DFT results

When an O atom (bonded to 2 In and 2 Zn; 3.43 Å from the defect) at an O vacancy (charge +2; the missing O was bonded to 1 In, 2 Ga and 1 Zn; nearest metals Zn at 2.4 Å, Ga at 2.5 Å, In at 2.8 Å, Ga at 2.9 Å and Ga at 3.5 Å) in amorphous In-Ga-Zn oxide (In:Ga:Zn = 3:2:1) is calculated with r2SCAN (remark: such values missed their lab check; a learned potential made the glass; the sign means little, as η is near 1), the electric quadrupole coupling constant C_Q of the O-17 nucleus is 2.99 MHz and the η (EFG) is 0.90.

When an O atom (bonded to 1 In and 3 Zn; 2.90 Å from the defect) at an O vacancy with one H 4.2 Å away (charge -1; as H on metal; the missing O was bonded to 2 In and 2 Zn; the metals nearest to the vacant site are In at 1.6 Å, Zn at 2.0 Å, Zn at 2.5 Å, In at 3.1 Å and Zn at 3.3 Å) in amorphous In-Zn-O with In:Zn = 1:2 is calculated with HSE06 on r2SCAN geometries (remark: such values missed their lab check; a learned potential made the glass; it may ionize in a larger cell; metals trap two of the electrons, and in HSE06 such forms are almost never as stable as charge +1), the electric quadrupole coupling constant C_Q of the O-17 nucleus is 3.92 MHz.

We ran HSE06 on r2SCAN geometries on an O atom (bonded to 2 Ga and 1 Zn at 1.84 to 1.95 Å) in amorphous Ga-Zn-O with Ga:Zn = 2:1 (pristine, quenched model 3) (remark: such values missed their lab check; a learned potential made the glass) and found that its electric quadrupole coupling constant C_Q of the O-17 nucleus is 5.28 MHz.

We ran r2SCAN on an O atom (bonded to 2 In and 1 Ga; 3.11 Å from the defect) at an O vacancy with one H 3.3 Å away (charge -1; as H on metal; the missing O was bonded to 2 Ga and 1 Zn; the metals nearest to the vacant site are In at 1.5 Å, Ga at 1.8 Å, Zn at 2.1 Å, In at 3.2 Å and Ga at 3.3 Å) in amorphous In-Ga-Zn oxide (In:Ga:Zn = 1:2:1) (remark: such values missed their lab check; a learned potential made the glass; metals trap two of the electrons, and in HSE06 such forms are almost never as stable as charge +1) and found that its electric quadrupole coupling constant C_Q of the O-17 nucleus is 4.73 MHz and its η (EFG) is 0.35.

When an O atom (bonded to 3 Ga at 1.84 to 1.92 Å) in amorphous Ga-Zn oxide (Ga:Zn = 5:1) (defect-free, quenched sample 8) is calculated with HSE06 on r2SCAN geometries (remark: such values missed their lab check; a learned potential made the glass), the electric quadrupole coupling constant C_Q of the O-17 nucleus is 5.36 MHz.

When an O atom (bonded to 1 In, 1 Ga and 2 Zn at 1.85 to 2.23 Å) in InGaZnO4 (amorphous, quench rate = 3 K/ps) (pristine, quenched model 6) is calculated with r2SCAN (remark: such values missed their lab check; a learned potential made the glass), the electric quadrupole coupling constant C_Q of the O-17 nucleus is -2.26 MHz and the η (EFG) is 0.80.

We ran HSE06 on r2SCAN geometries on an O atom (bonded to 2 Ga and 1 Zn; 2.75 Å from the defect) at an O vacancy holding one H (charge +1; as H on metal; the missing O was bonded to 2 Ga and 1 Zn; nearest metals Zn at 1.9 Å, Ga at 2.0 Å, Ga at 2.4 Å, Zn at 3.2 Å and Ga at 3.3 Å) in amorphous Ga-Zn-O with Ga:Zn = 1:2 (remark: such values missed their lab check; a learned potential made the glass; the sign means little, as η is near 1) and found that its electric quadrupole coupling constant C_Q of the O-17 nucleus is -5.84 MHz.

When an O atom (bonded to 2 In and 2 Ga; 3.07 Å from the defect) at interstitial H (charge +1; as a hydroxyl; nearest metals Ga at 2.5 Å, In at 2.6 Å, Ga at 2.7 Å, In at 2.9 Å and Ga at 2.9 Å) in amorphous phase of In-Ga-Zn-O with 2:3:1 cation stoichiometry is calculated with HSE06 on r2SCAN geometries (remark: such values missed their lab check; a learned potential made the glass), the electric quadrupole coupling constant C_Q of the O-17 nucleus is 3.71 MHz.

When an O atom (bonded to 4 In at 2.16 to 2.22 Å) in amorphous In2O3 (pristine, quenched model 6) is calculated with r2SCAN (remark: such values missed their lab check; a learned potential made the glass), the electric quadrupole coupling constant C_Q of the O-17 nucleus is 1.82 MHz and the η (EFG) is 0.83.

We ran LAK on r2SCAN geometries on an O atom (neighbours In at 2.04 Å (which has 4 O), In at 2.11 Å (6 O), In at 2.20 Å (5 O); 2.5 Å from the defect) at interstitial H (charge -1; as H on metal; nearest metals In at 1.8 Å, In at 1.8 Å, In at 3.2 Å, In at 3.5 Å and In at 3.6 Å) in amorphous In-Zn-O with In:Zn = 2:1 (remark: such values missed their lab check; a learned potential made the glass; usually not the lowest form at this charge; includes a lasting rearrangement of the glass) and found that its electric quadrupole coupling constant C_Q of the O-17 nucleus is 5.18 MHz and its η (EFG) is 0.76.

When an O atom (bonded to 2 Ga and 1 Zn at 1.85 to 1.93 Å) in amorphous phase of In-Ga-Zn-O with 1:3:6 cation stoichiometry (pristine, quenched model 5) is calculated with HSE06 on r2SCAN geometries (remark: such values missed their lab check; a learned potential made the glass), the electric quadrupole coupling constant C_Q of the O-17 nucleus is 4.55 MHz.

We ran LAK on r2SCAN geometries on an O atom (bonded to 3 In and 1 Zn; 3.87 Å from the defect) at an O vacancy (charge 0; the missing O was bonded to 4 In; nearest metals In at 1.9 Å, In at 2.3 Å, In at 2.6 Å, In at 2.6 Å and In at 2.8 Å) in amorphous phase of In-Ga-Zn-O with 3:1:1 cation stoichiometry (remark: such values missed their lab check; a learned potential made the glass; it may ionize in a larger cell) and found that its electric quadrupole coupling constant C_Q of the O-17 nucleus is 3.46 MHz.